{"formula": "ZrTe₂(0001) grown on Nb₂B₃(111), fit 2", "xc": "r2SCAN+rVV10", "interface separation energy [J m⁻²]": 0.965, "minimum distance across the interface d_min [angstrom]": 2.36, "ΔΦ (film relative to the substrate) [eV]": 0.651}
{"formula": "trigonal SiO₂(10-10) on top of MgF₂(110)", "xc": "r2SCAN+rVV10 with HSE06 band edges", "ΔEv (film relative to the substrate) [eV]": 1.86, "ΔEc (film relative to the substrate) [eV]": 0.0918}
{"formula": "Cmcm TiSi2(010) on R-3m Bi2Se3(0001)", "xc": "r2SCAN+rVV10", "remark": "this method failed a lab check: work of separation", "interface separation energy [J m⁻²]": 1.23}
{"formula": "Cs₂GeF₆(111) grown on 4H SiC(0001)A", "xc": "r2SCAN+rVV10", "minimum distance across the interface d_min [angstrom]": 2.44}
{"formula": "InZr/amorphous Al₂O₃ stack", "xc": "r²SCAN", "remark": "a learned potential made the glass", "Φm of the separated electrode [eV]": 3.87, "unrelaxed Wad [J m⁻²]": 1.10}
{"formula": "I4/mmm In(110) on F-43m ZnS(110), fit 2", "xc": "r2SCAN+rVV10", "minimum distance across the interface d_min [angstrom]": 2.61, "potential step due to the interface dipole [eV]": -0.834}
{"formula": "CaI2 on InSe", "xc": "r2SCAN+rVV10 with HSE06 band edges", "ΔEc (top layer relative to the bottom layer) [eV]": 1.65}
{"formula": "interface between Li and ZnS(001)", "xc": "r²SCAN", "interfacial energy γ [J m⁻²]": -4.42}
{"formula": "interface between GdSi and AlAs(110)", "xc": "r2SCAN with HSE06 band edges", "remark": "this method failed a lab check: a barrier's change between two contacts on one III–V crystal; this method failed a lab check: a barrier's change between two nitrides or other such compounds on Si or Ge; 4f levels left out", "φBn [eV]": 1.22, "φBp [eV]": 0.770}
{"formula": "Ca₂Pd₃O₈", "sg": "R-3m", "xc": "DD-RSH-CAM with spin-orbit coupling", "computed band gap [eV]": 3.89}
{"formula": "V(110) on HfO2(210) (polar orthorhombic hafnia structure)", "xc": "r2SCAN+rVV10 with HSE06 band edges", "φBn [eV]": 1.67}
{"formula": "AlP(100) grown on Cu₂ZnSiTe₄(001)", "xc": "r2SCAN+rVV10", "interface separation energy [J m⁻²]": 0.735, "minimum distance across the interface d_min [angstrom]": 2.19, "potential step due to the interface dipole [eV]": 0.249}
{"formula": "LaSn₃(110) grown on NbRh₃(110)", "xc": "r2SCAN+rVV10", "interface separation energy [J m⁻²]": 3.83, "minimum distance across the interface d_min [angstrom]": 2.56, "ΔΦ (film relative to the substrate) [eV]": 0.0979}
{"formula": "Pm-3m Ba3SnO(111) on Im-3m Mo(111), fit 2", "xc": "r2SCAN+rVV10", "interface separation energy [J m⁻²]": 2.09, "minimum distance across the interface d_min [angstrom]": 2.83, "ΔΦ (film relative to the substrate) [eV]": -1.41}
{"formula": "Th(111) grown on AlN(0001)A", "xc": "r2SCAN+rVV10", "minimum distance across the interface d_min [angstrom]": 2.37, "potential step due to the interface dipole [eV]": 0.804}
{"formula": "ZnGa₂Se₄(100) on top of GaAs(100)", "xc": "r2SCAN+rVV10 with HSE06 band edges", "ΔEv (film relative to the substrate) [eV]": -1.15, "ΔEc (film relative to the substrate) [eV]": -0.0278}
{"formula": "HgCdTe₂(001) [zincblende (100)] on top of Ba₂ZnN₂(001)", "xc": "r2SCAN+rVV10 with HSE06 band edges", "ΔEv (film relative to the substrate) [eV]": -1.10, "ΔEc (film relative to the substrate) [eV]": -1.85}
{"formula": "Nb4Sn3", "sg": "I-43d", "xc": "r²SCAN", "magnetization M [μ_B/atom]": 0.00}
{"formula": "Y₂C(0001) grown on KTbS₂(10-14)", "xc": "r2SCAN+rVV10", "minimum distance across the interface d_min [angstrom]": 2.81, "potential step due to the interface dipole [eV]": 1.43}
{"formula": "TaSb₂(001) grown on TiC(100), fit 2", "xc": "r2SCAN+rVV10", "interface separation energy [J m⁻²]": 2.35, "minimum distance across the interface d_min [angstrom]": 2.15, "ΔΦ (film relative to the substrate) [eV]": -0.904}
{"formula": "Os on InP(110)", "xc": "r2SCAN with HSE06 band edges", "remark": "this method failed a lab check: a barrier's change between two contacts on one III–V crystal; this method failed a lab check: a barrier's change between two nitrides or other such compounds on Si or Ge", "φBn [eV]": -0.134, "φBp [eV]": 1.47}
{"formula": "YSc₃O₆", "sg": "Ia-3", "xc": "r²SCAN", "G [GPa]": 79, "Young's modulus [GPa]": 207}
{"formula": "ScRh₃(100) grown on LaSe(100)", "xc": "r2SCAN+rVV10", "interface separation energy [J m⁻²]": 2.85, "minimum distance across the interface d_min [angstrom]": 2.51, "ΔΦ (film relative to the substrate) [eV]": 2.63}
{"formula": "TiO₂(101) (I4₁/amd) grown on RbErO₂(10-14)", "xc": "r2SCAN+rVV10", "interface separation energy [J m⁻²]": 0.872, "minimum distance across the interface d_min [angstrom]": 1.76, "potential step due to the interface dipole [eV]": 2.28}